First-principles data

According to HSE06, trigonal Cl6HgLiNp (space group P312) has a computed Eg^dir of 1.85 eV.